Simulation summary

When an S atom (bonded to H and C, and to Ru of the surface; donating an H bond to O) of intact adsorbed PhSH on (2×2)-O/Ru(0001) (0.25 ML, hcp hollow) (surface coverage 0.99 nm⁻²) is calculated with r2SCAN ΔSCF on r2SCAN+rVV10 geometries (remark: its lab check passed, but had no case like this; at best metastable, as a reacted form is lower), the Fermi-referenced S 2p3/2 XPS binding energy calibrated to a single measured peak is 163.54 eV.